Relaxed structures from a DFT study of these cases:
- As on Ga's site with added H near the interface of Al2O3 on cation-terminated In0.5Ga0.5As(001)
- As on Ga's site near the interface of Al2O3 on cation-terminated In0.5Ga0.5As(001)

They can include metastable forms and reference structures, such as a clean host or a free molecule. Learned potentials proposed many of the starting structures, and made any amorphous part.

A periodic cell (Al58As49Ga27H3In28O98, charge -1), relaxed in r2SCAN:
263
Lattice="11.849 0 0 0 11.7451 0 0.4268 0.5867 31.418" pbc="T T T"
In 6.527 5.646 0.011
In 0.475 0.121 0.066
Ga 9.096 3.145 0.09
O 7.893 10.601 0.13
Ga 2.67 3.308 0.235
In 11.432 6.614 0.256
In 6.149 0.063 0.471
Ga 2.924 9.167 0.858
Ga 8.985 9.28 0.853
As 4.415 4.721 1.513
As 7.684 1.803 1.663
As 10.288 4.702 1.651
As 1.719 1.655 1.828
As 1.575 7.447 1.815
As 7.564 7.456 1.751
As 10.581 10.761 1.888
As 4.455 10.605 2.014
In 0.085 3.206 3.122
In 5.964 3.256 3.085
Ga 9.063 0.348 3.233
Ga 3.142 6.061 3.187
Ga 8.924 6.055 3.243
In 6.038 8.944 3.3
In 0.122 9.091 3.319
Ga 3.047 0.327 3.4
As 1.745 4.601 4.633
As 7.695 10.507 4.63
As 4.519 1.763 4.719
As 10.369 1.806 4.72
As 7.579 4.599 4.697
As 10.354 7.531 4.676
As 4.387 7.551 4.737
As 1.74 10.51 4.793
In 6.097 0.208 6.144
In 0.158 6.084 6.128
Ga 9.022 9.028 6.139
In 0.101 0.27 6.178
Ga 3.099 3.176 6.165
Ga 8.984 3.19 6.194
In 6.038 6.098 6.185
Ga 3.084 9.038 6.237
As 1.748 1.701 7.636
As 7.669 1.674 7.648
As 4.46 4.613 7.647
As 10.402 4.628 7.625
As 7.658 7.577 7.626
As 4.495 10.5 7.639
As 10.387 10.477 7.614
As 1.725 7.542 7.653
Ga 3.119 0.217 9.1
Ga 9.04 0.186 9.098
In 0.132 3.14 9.124
In 6.069 3.147 9.122
Ga 3.109 6.074 9.105
Ga 9.051 6.104 9.084
In 6.062 9.02 9.135
In 11.967 9.008 9.122
As 7.706 4.625 10.547
As 1.754 10.473 10.546
As 10.421 1.609 10.575
As 4.492 1.661 10.583
As 1.737 4.632 10.563
As 4.497 7.493 10.581
As 10.398 7.522 10.604
As 7.684 10.475 10.578
Ga 9.064 3.124 12
Ga 3.111 3.158 11.999
Ga 3.096 8.965 11.995
In 6.138 0.228 12.069
In 0.168 6.061 12.104
In 6.159 6.084 12.087
Ga 9.015 8.986 12.064
In 0.168 11.883 12.09
As 4.537 10.381 13.395
As 1.763 1.703 13.458
As 7.731 1.727 13.53
As 10.464 4.484 13.505
As 4.526 4.579 13.465
As 10.397 10.391 13.532
As 7.755 7.502 13.618
As 1.732 7.583 13.555
Ga 3.163 11.885 14.734
Ga 3.187 6.085 14.892
In 6.035 3.106 15.033
Ga 9.187 5.929 15.037
In 6.097 9.013 15.023
Ga 9.171 12.008 14.963
In 11.998 3.03 15.097
In 11.772 8.786 15.133
As 1.607 10.603 16.114
As 4.544 1.375 16.349
As 1.933 4.544 16.328
As 7.506 10.828 16.328
As 7.732 4.481 16.495
As 4.498 7.506 16.473
As 10.567 1.44 16.627
As 10.315 7.278 16.726
Ga 2.79 9.007 17.48
Ga 3.117 2.824 17.61
In 6.521 6.387 17.785
In 0.49 5.991 17.902
Ga 9.026 2.824 17.967
O 1.517 7.824 18.166
As 8.547 9.625 18.187
In 6.18 0.475 18.328
In 0.78 11.925 18.258
O 7.11 8.258 18.43
O 1.667 2.095 18.598
H 9.688 11.157 18.621
O 7.893 1.642 18.928
O 4.374 3.236 18.953
H 9.777 3.767 18.951
O 2.281 10.161 19.066
O 7.364 10.57 19.331
O 3.441 5.989 19.489
O 0.704 4.72 19.644
Al 1.108 8.676 19.64
O 4.387 0.514 19.661
Al 4.613 4.779 19.759
O 6.12 5.757 19.795
Al 6.46 9.136 19.843
O 11.396 9.434 19.774
O 4.803 9.432 19.867
Al 1.144 3.034 20.011
Al 3.649 10.675 20.141
Al 10.339 10.876 20.143
O 11.874 11.846 20.197
O 11.891 7.193 20.501
Al 4.363 2.179 20.573
Al 8.035 1.526 20.74
O 11.483 2.629 20.825
O 6.259 2.184 20.892
Al 3.147 6.848 20.933
O 2.304 8.356 20.932
O 2.595 2.97 21.046
O 9.626 0.618 21.131
Al 0.467 5.64 21.125
O 7.052 8.183 21.231
O 9.458 9.678 21.237
Al 10.894 8.482 21.293
O 4.769 4.022 21.376
Al 6.159 6.643 21.373
O 8.549 3.168 21.49
Al 11.459 1.007 21.736
O 2.995 10.7 21.836
Al 10.288 3.401 21.913
Al 6.692 3.7 21.892
O 2.121 5.693 21.905
O 7.374 11.994 21.945
O 4.535 6.9 22.01
O 10.951 5.047 22.132
O 4.285 1.218 22.198
Al 3.07 4.133 22.389
O 6.933 5.433 22.383
O 9.825 7.507 22.401
Al 8.396 8.649 22.408
Al 2.079 9.268 22.45
O 1.254 1.058 22.484
O 12.108 9.15 22.488
Al 5.98 1.113 22.605
Al 8.979 11.562 22.792
Al 2.841 12.163 22.866
O 10.847 11.534 23.084
O 10.992 2.415 23.237
O 6.5 2.726 23.354
Al 10.276 6.139 23.418
O 1.608 3.837 23.602
O 2.839 8.131 23.62
O 8.555 10.008 23.624
O 4.137 4.781 23.694
Al 3.798 6.598 23.78
O 7.601 7.737 23.815
Al 11.783 10.286 23.828
Al 1.083 2.168 23.855
O 8.826 1.224 23.959
Al 7.307 6.032 24.029
O 1.74 10.356 24.109
O 8.989 5.237 24.214
O 6.163 0.495 24.388
O 2.813 1.341 24.411
O 11.744 6.442 24.401
Al 7.316 1.823 24.602
Al 1.174 5.187 24.714
O 5.266 6.838 24.729
Al 10.311 1.722 24.88
Al 2.383 9.005 25.092
Al 8.19 8.977 25.061
Al 5.054 4.697 25.218
O 6.821 4.835 25.235
O 11 9.591 25.239
O 12.089 1.538 25.254
O 2.623 6.001 25.254
O 6.358 9.578 25.381
O 9.467 7.601 25.544
Al 8.548 4.182 25.691
Al 11.394 7.812 25.698
O 10.233 3.394 25.784
Al 3.726 1.497 25.911
Al 5.396 8.191 25.875
Al 6.09 11.255 25.86
O 4.659 3.062 25.964
O 7.824 2.565 26.068
O 1.233 8.345 26.227
O 3.723 8.786 26.204
O 9.757 0.538 26.269
O 1.03 4.352 26.292
O 4.59 11.828 26.567
O 8.589 9.739 26.674
Al 10.28 10.545 26.692
Al 0.755 1.082 26.841
O 4.54 5.39 26.893
Al 2.627 5.14 27.002
O 11.138 6.588 27.033
Al 9.373 6.678 27.039
O 2.41 1.513 27.141
Al 11.425 3.69 27.08
O 6.567 7.507 27.074
O 12.102 11.209 27.051
O 8.722 5.072 27.246
O 6.963 12.081 27.212
Al 8.469 1.317 27.36
Al 2.604 8.123 27.588
Al 4.868 3.694 27.724
O 11.565 2.099 27.875
O 1.926 6.479 27.98
Al 7.63 8.871 28.012
Al 5.601 6.361 28.116
O 3.111 3.84 28.197
O 10.822 9.48 28.2
Al 12.112 6.229 28.427
O 4.169 7.589 28.401
O 6.056 9.744 28.433
Al 5.43 12.129 28.363
O 4.926 2.121 28.464
O 8.801 2.693 28.535
O 6.272 4.645 28.472
O 8.863 7.493 28.45
Al 12.22 10.437 28.602
Al 8.016 4.246 28.711
O 11.757 4.519 28.682
O 1.969 9.555 28.684
Al 3.097 1.983 28.768
O 9.251 12.076 28.817
Al 10.581 1.424 29.227
O 3.727 11.932 29.169
Al 9.991 8.497 29.446
Al 5.2 8.59 29.42
O 8.438 9.528 29.502
O 6.187 7.137 29.742
O 11.436 7.205 29.662
O 11.768 11.786 29.716
Al 3.031 10.497 29.767
Al 8.089 11.185 29.786
O 6.533 12.052 29.841
O 1.728 2.152 29.921
Al 0.644 3.556 30.014
O 8.331 4.766 30.43
O 10.9 2.691 30.564
O 4.188 9.399 30.58
H 4.129 3.258 30.668
O 1.5 4.66 31.071
O 10.456 8.82 31.168
O 2.146 10.782 31.258

A periodic cell (Al58As49Ga27H3In28O98, charge -1), relaxed in r2SCAN:
263
Lattice="11.849 0 0 0 11.7451 0 0.4268 0.5867 31.418" pbc="T T T"
In 6.539 5.659 0.011
In 0.508 0.112 0.081
Ga 9.101 3.142 0.075
Ga 2.695 3.322 0.239
O 7.894 10.607 0.152
In 11.447 6.625 0.268
In 6.151 0.08 0.474
Ga 2.945 9.164 0.864
Ga 8.999 9.29 0.861
As 4.423 4.752 1.508
As 10.289 4.712 1.639
As 7.687 1.824 1.654
As 7.57 7.474 1.744
As 1.736 1.674 1.828
As 1.585 7.46 1.822
As 10.59 10.786 1.882
As 4.46 10.624 2.011
In 0.097 3.233 3.104
In 5.973 3.288 3.072
Ga 9.072 0.382 3.218
Ga 3.156 6.086 3.185
Ga 8.934 6.079 3.229
In 6.053 8.972 3.289
In 0.138 9.123 3.307
Ga 3.059 0.353 3.397
As 1.752 4.633 4.618
As 7.704 10.546 4.61
As 4.528 1.8 4.703
As 10.372 1.848 4.7
As 7.582 4.636 4.681
As 4.394 7.59 4.724
As 10.361 7.571 4.651
As 1.744 10.549 4.784
In 6.111 0.252 6.121
Ga 3.108 3.216 6.143
In 0.169 6.135 6.097
Ga 9.04 9.08 6.111
In 0.107 0.32 6.155
Ga 8.991 3.238 6.172
In 6.047 6.143 6.167
Ga 3.093 9.083 6.218
As 7.671 1.731 7.621
As 1.748 1.755 7.611
As 4.459 4.663 7.619
As 10.41 4.689 7.589
As 1.722 7.598 7.625
As 7.676 7.634 7.586
As 10.39 10.542 7.595
As 4.497 10.557 7.61
Ga 9.066 6.172 9.043
Ga 3.119 0.276 9.067
Ga 9.048 0.265 9.076
In 0.142 3.216 9.088
In 6.069 3.2 9.092
Ga 3.104 6.13 9.068
In 0.131 9.084 9.093
In 6.086 9.085 9.08
As 4.471 1.733 10.549
As 10.426 1.712 10.547
As 1.735 4.702 10.541
As 7.717 4.691 10.488
As 4.517 7.553 10.502
As 1.771 10.537 10.524
As 7.673 10.562 10.531
As 10.409 7.595 10.564
Ga 3.145 9.013 11.934
In 0.19 0.248 12.036
In 6.123 0.313 12.025
Ga 3.1 3.228 11.983
Ga 9.066 3.232 11.976
In 6.14 6.123 12.003
Ga 9.019 9.076 11.988
In 0.189 6.162 12.08
As 4.56 4.616 13.438
As 4.521 10.475 13.356
As 10.374 10.524 13.426
As 1.749 1.801 13.473
As 7.684 1.847 13.466
As 10.412 4.666 13.493
As 7.681 7.609 13.492
As 1.809 7.656 13.499
Ga 3.183 11.976 14.742
Ga 3.236 6.137 14.837
Ga 9.036 0.307 14.852
In 11.918 3.173 15.04
Ga 9.067 6.154 14.978
In 11.808 8.97 14.962
In 6.108 9.125 14.951
In 6.019 3.144 15.069
As 1.611 10.694 16.099
As 2.067 4.446 16.246
As 7.738 10.634 16.347
As 4.7 1.256 16.383
As 4.503 7.622 16.435
As 10.37 1.631 16.476
As 7.702 4.605 16.488
As 10.555 7.335 16.521
As 9.761 9.579 17.298
Ga 2.804 9.116 17.449
Ga 3.172 2.62 17.637
In 6.443 6.457 17.786
In 0.36 0.369 17.949
Ga 8.924 2.923 18.015
O 1.513 7.902 18.142
In 1.453 5.858 18.24
H 8.238 8.431 18.169
In 6.386 11.895 18.448
O 1.614 2.05 18.581
O 7.388 8.129 18.614
O 7.885 1.664 18.959
O 4.315 3.303 18.953
H 9.737 3.806 18.996
O 2.534 10.063 19.085
O 3.271 5.978 19.521
O 8.055 10.724 19.547
O 4.382 0.654 19.614
Al 1.16 8.757 19.644
O 5.404 9.999 19.641
O 0.73 4.613 19.762
Al 4.553 4.806 19.786
O 5.98 5.866 19.782
O 11.395 9.385 19.841
O 11.4 11.813 19.823
Al 7.009 9.346 19.894
Al 9.902 10.678 20.005
Al 1.144 2.916 20.062
Al 3.856 10.761 20.085
Al 4.387 2.21 20.573
O 11.978 7.13 20.57
Al 7.997 1.502 20.779
O 6.26 2.229 20.933
O 11.466 2.505 20.855
O 2.35 8.358 20.937
Al 3.069 6.813 21.047
O 2.592 2.912 21.079
O 9.532 0.57 21.209
Al 0.438 5.57 21.209
O 7.075 8.232 21.303
Al 10.955 8.422 21.339
O 9.471 9.524 21.314
O 4.725 4.044 21.38
Al 6.155 6.707 21.373
Al 11.371 0.79 21.542
O 8.546 3.143 21.538
O 3.118 10.67 21.79
Al 6.726 3.706 21.936
Al 10.287 3.305 21.956
O 2.106 5.637 21.99
O 4.518 6.88 22.004
O 7.311 11.994 22.015
O 4.275 1.242 22.203
O 10.928 4.962 22.171
O 1.19 0.931 22.371
Al 3.062 4.061 22.434
O 6.918 5.46 22.374
O 9.878 7.439 22.471
Al 8.449 8.582 22.496
O 0.321 9.123 22.507
Al 2.141 9.277 22.454
Al 5.945 1.134 22.661
Al 8.95 11.558 22.849
Al 2.83 12.139 22.809
O 10.839 11.477 23.04
O 10.976 2.433 23.331
O 6.487 2.746 23.403
Al 10.269 6.057 23.465
O 1.6 3.745 23.611
O 2.863 8.104 23.621
O 4.144 4.738 23.718
O 8.564 9.991 23.669
Al 0.964 2.082 23.767
Al 3.796 6.556 23.825
Al 11.805 10.272 23.822
O 7.624 7.713 23.877
O 8.817 1.205 24.015
Al 7.25 6.024 24.064
O 1.786 10.345 24.085
O 8.948 5.211 24.253
O 6.128 0.514 24.433
O 2.769 1.277 24.366
O 11.744 6.368 24.429
Al 7.305 1.819 24.641
Al 1.173 5.111 24.719
O 5.296 6.843 24.701
Al 10.297 1.722 24.938
Al 2.398 8.987 25.087
Al 8.199 8.969 25.104
O 12.076 1.456 25.241
Al 5.049 4.585 25.23
O 2.614 5.959 25.247
O 11.026 9.581 25.242
O 6.796 4.802 25.261
O 6.368 9.576 25.399
O 9.492 7.598 25.578
Al 8.535 4.172 25.728
Al 11.404 7.782 25.701
O 10.226 3.385 25.841
Al 3.689 1.433 25.875
Al 5.412 8.179 25.868
Al 6.083 11.244 25.885
O 4.641 2.989 25.977
O 7.819 2.557 26.103
O 1.247 8.322 26.217
O 3.734 8.754 26.201
O 9.754 0.526 26.316
O 1.038 4.309 26.31
O 4.572 11.795 26.581
O 8.598 9.729 26.705
Al 10.295 10.527 26.702
Al 0.75 1.056 26.835
O 4.534 5.345 26.875
Al 2.624 5.107 27.006
O 2.404 1.485 27.132
Al 11.433 3.675 27.115
O 11.149 6.564 27.053
Al 9.385 6.669 27.065
O 6.574 7.487 27.07
O 12.111 11.182 27.066
O 6.956 12.07 27.236
O 8.699 5.078 27.269
Al 8.462 1.312 27.403
Al 2.612 8.095 27.583
Al 4.857 3.661 27.741
O 11.573 2.073 27.888
O 1.932 6.454 27.979
Al 7.634 8.857 28.036
Al 5.599 6.338 28.104
O 3.104 3.812 28.204
O 10.827 9.465 28.213
Al 12.122 6.215 28.448
O 4.173 7.557 28.399
O 6.055 9.721 28.436
Al 5.422 12.11 28.378
O 4.921 2.099 28.497
O 6.249 4.63 28.484
O 8.869 7.485 28.474
O 8.753 2.694 28.562
Al 12.234 10.406 28.612
Al 7.993 4.246 28.728
O 11.766 4.505 28.706
O 1.978 9.52 28.688
Al 3.09 1.951 28.762
O 9.257 12.083 28.863
O 3.716 11.905 29.169
Al 10.628 1.377 29.256
Al 5.2 8.564 29.419
Al 9.997 8.493 29.463
O 8.44 9.522 29.524
O 6.199 7.123 29.731
O 11.449 7.202 29.675
O 11.797 11.754 29.732
Al 3.034 10.467 29.77
Al 8.091 11.178 29.811
O 1.736 2.134 29.929
O 6.525 12.025 29.854
Al 0.66 3.544 30.033
O 8.329 4.778 30.438
O 10.914 2.674 30.571
O 4.193 9.373 30.582
H 4.153 3.273 30.676
O 1.517 4.656 31.077
O 10.473 8.829 31.178
O 2.156 10.763 31.264

A periodic cell (Al58As49Ga27H3In28O98, net moment 1 μB), relaxed in r2SCAN:
263
Lattice="11.849 0 0 0 11.7451 0 0.4268 0.5867 31.418" pbc="T T T"
In 6.541 5.633 0.018
In 0.473 0.116 0.061
Ga 9.107 3.142 0.099
O 7.895 10.607 0.139
Ga 2.675 3.315 0.235
In 11.454 6.607 0.272
In 6.149 0.071 0.465
Ga 8.994 9.283 0.849
Ga 2.923 9.171 0.861
As 4.407 4.74 1.506
As 7.674 1.816 1.658
As 10.282 4.712 1.655
As 7.559 7.468 1.737
As 1.709 1.665 1.818
As 1.574 7.46 1.827
As 10.574 10.782 1.882
As 4.447 10.625 2.004
In 0.079 3.218 3.108
In 5.951 3.273 3.069
Ga 9.051 0.369 3.218
Ga 3.141 6.079 3.18
Ga 8.912 6.075 3.231
In 6.03 8.96 3.275
In 0.113 9.115 3.304
Ga 3.037 0.347 3.386
As 1.731 4.626 4.616
As 7.677 10.533 4.608
As 4.5 1.792 4.701
As 10.348 1.836 4.703
As 7.558 4.626 4.679
As 4.373 7.584 4.722
As 10.334 7.567 4.654
As 1.722 10.54 4.778
In 6.079 0.238 6.108
In 11.928 0.303 6.147
Ga 3.08 3.207 6.138
In 0.14 6.122 6.085
Ga 9.005 9.068 6.11
Ga 8.962 3.226 6.165
In 6.017 6.129 6.159
Ga 3.065 9.073 6.21
As 1.719 1.741 7.606
As 7.637 1.717 7.615
As 4.427 4.655 7.621
As 10.379 4.68 7.583
As 1.689 7.587 7.618
As 7.637 7.619 7.59
As 4.465 10.548 7.608
As 10.355 10.53 7.595
Ga 9.028 6.154 9.033
Ga 3.087 0.264 9.059
Ga 9.007 0.251 9.065
In 6.033 3.182 9.08
In 11.956 3.2 9.069
Ga 3.063 6.119 9.058
In 6.041 9.069 9.076
In 11.941 9.064 9.079
As 10.386 1.703 10.534
As 1.699 4.678 10.535
As 7.68 4.671 10.485
As 4.454 7.55 10.508
As 1.72 10.531 10.515
As 7.634 10.543 10.529
As 4.436 1.719 10.552
As 10.368 7.578 10.56
Ga 3.079 9.019 11.928
In 11.996 0.248 12.019
In 6.077 0.285 12.017
Ga 3.061 3.21 11.978
Ga 9.03 3.209 11.962
In 6.092 6.112 11.972
Ga 8.981 9.062 11.977
In 11.975 6.116 12.053
As 4.521 4.612 13.423
As 4.455 10.465 13.359
As 10.342 10.512 13.418
As 1.704 1.788 13.478
As 7.655 1.815 13.458
As 10.371 4.628 13.502
As 1.751 7.605 13.485
As 7.63 7.592 13.474
Ga 3.203 6.117 14.836
Ga 3.115 11.956 14.751
Ga 9.015 0.302 14.851
Ga 9.003 6.125 14.94
In 11.824 8.958 14.923
In 6.043 9.095 14.92
In 6 3.145 15.029
In 11.869 3.131 15.059
As 2.04 4.426 16.23
As 1.572 10.676 16.152
As 4.659 1.277 16.348
As 7.61 10.662 16.332
As 4.456 7.606 16.435
As 10.371 1.559 16.528
As 7.68 4.567 16.477
As 10.423 7.363 16.517
As 9.733 9.658 17.077
Ga 2.783 9.104 17.498
Ga 3.193 2.657 17.644
In 6.391 6.41 17.755
Ga 8.896 2.868 18.006
In 0.437 0.387 18.063
H 8.2 8.288 18.051
In 1.568 5.838 18.244
O 1.478 7.886 18.178
In 6.249 11.995 18.412
O 7.37 8.11 18.528
O 1.638 2.1 18.597
O 7.863 1.589 18.958
O 4.342 3.34 18.952
H 9.671 3.763 19.005
O 2.622 10.06 19.096
O 8.381 10.536 19.405
O 3.332 6.015 19.535
O 4.351 0.704 19.608
O 5.562 10.156 19.626
Al 1.063 8.649 19.709
O 0.776 4.669 19.784
Al 4.6 4.828 19.808
O 6.025 5.886 19.783
O 11.293 9.346 19.824
Al 7.143 9.377 19.821
O 11.563 11.784 19.964
Al 1.174 2.963 20.081
Al 10.021 10.728 20.131
Al 3.911 10.787 20.096
Al 4.403 2.242 20.597
O 11.989 7.184 20.633
Al 8.027 1.517 20.783
O 11.487 2.55 20.827
O 6.286 2.241 20.926
O 2.358 8.373 20.94
O 2.624 2.95 21.09
Al 3.128 6.853 21.065
O 9.584 0.607 21.204
Al 0.478 5.611 21.24
O 7.169 8.268 21.247
O 4.763 4.059 21.392
Al 6.222 6.745 21.368
Al 10.943 8.468 21.421
O 8.571 3.163 21.521
O 9.554 9.684 21.53
Al 11.414 0.877 21.641
O 3.182 10.678 21.801
Al 10.31 3.339 21.94
Al 6.748 3.718 21.939
O 2.154 5.677 21.999
O 4.584 6.931 22.003
O 7.342 11.962 21.95
O 4.313 1.248 22.2
O 10.954 4.992 22.177
O 1.248 0.963 22.391
O 6.951 5.476 22.367
Al 3.087 4.091 22.452
O 9.864 7.461 22.478
Al 8.451 8.633 22.548
O 0.356 9.177 22.509
Al 2.178 9.303 22.459
Al 5.991 1.119 22.642
Al 8.988 11.516 22.836
Al 2.876 12.149 22.826
O 10.871 11.522 23.108
O 11.022 2.397 23.268
O 6.522 2.735 23.39
Al 10.279 6.08 23.475
O 1.616 3.78 23.611
O 2.888 8.121 23.624
O 4.172 4.762 23.721
O 8.525 10.02 23.747
Al 1.038 2.099 23.796
Al 3.813 6.574 23.845
O 7.609 7.724 23.874
Al 11.842 10.302 23.854
O 8.831 1.212 23.97
Al 7.271 6.026 24.065
O 1.827 10.371 24.094
O 8.965 5.215 24.244
O 6.164 0.495 24.404
O 2.802 1.32 24.368
O 11.76 6.394 24.423
Al 7.33 1.808 24.634
Al 1.186 5.137 24.731
O 5.305 6.837 24.737
Al 10.323 1.691 24.893
Al 2.418 8.999 25.097
Al 8.179 8.964 25.145
O 12.102 1.471 25.239
Al 5.068 4.62 25.246
O 11.039 9.579 25.243
O 6.82 4.801 25.256
O 2.634 5.973 25.256
O 6.36 9.564 25.427
O 9.488 7.592 25.576
Al 8.558 4.16 25.713
Al 11.414 7.795 25.711
O 10.248 3.373 25.79
Al 3.703 1.459 25.891
Al 5.412 8.172 25.912
Al 6.084 11.243 25.87
O 4.657 3.01 25.977
O 7.835 2.548 26.1
O 1.259 8.328 26.214
O 3.741 8.764 26.218
O 9.76 0.511 26.278
O 1.048 4.32 26.309
O 4.577 11.804 26.561
O 8.604 9.716 26.735
Al 10.296 10.522 26.711
Al 0.752 1.06 26.845
O 4.551 5.354 26.895
Al 2.637 5.113 27.021
O 11.161 6.571 27.048
O 2.407 1.495 27.134
Al 11.432 3.675 27.093
Al 9.396 6.66 27.068
O 6.596 7.474 27.087
O 12.109 11.186 27.066
O 6.955 12.067 27.217
O 8.742 5.051 27.264
Al 8.474 1.284 27.375
Al 2.614 8.104 27.596
Al 4.874 3.663 27.745
O 11.565 2.08 27.875
O 1.937 6.46 27.985
Al 5.62 6.329 28.123
Al 7.646 8.835 28.062
O 3.119 3.816 28.208
O 10.838 9.455 28.217
Al 12.127 6.211 28.448
O 4.185 7.56 28.398
Al 5.428 12.112 28.371
O 4.928 2.097 28.488
O 6.287 4.612 28.474
O 8.882 7.464 28.485
O 6.074 9.707 28.46
O 8.833 2.665 28.555
Al 12.225 10.424 28.623
Al 8.034 4.219 28.724
O 11.764 4.502 28.69
O 1.973 9.53 28.688
Al 3.095 1.957 28.767
O 9.248 12.046 28.821
Al 10.561 1.424 29.229
O 3.724 11.906 29.161
Al 5.202 8.559 29.436
Al 10.013 8.478 29.471
O 8.453 9.498 29.547
O 6.196 7.109 29.745
O 11.452 7.187 29.681
O 11.759 11.781 29.72
Al 3.034 10.473 29.768
Al 8.089 11.159 29.798
O 6.533 12.029 29.841
O 1.733 2.139 29.923
Al 0.649 3.543 30.024
O 8.339 4.752 30.437
O 10.905 2.683 30.574
O 4.183 9.372 30.586
H 4.141 3.264 30.677
O 1.502 4.66 31.068
O 10.486 8.818 31.188
O 2.143 10.774 31.253
